Calculated properties

(100) Zr2TaGe2 surface [P4/mbm], 3.5 Å thick film by WC => density of states within about 0.2 eV of the Fermi energy 1.488 states/eV per atom